Calculated properties

Crystal	Symmetry	Case	Method	Formation energy [eV]
K5PtAuO2	P4/mmm	neutral K vacancy (14-fold site), 36-atom cell, from the pure elements	DFT (PBEsol)	1.0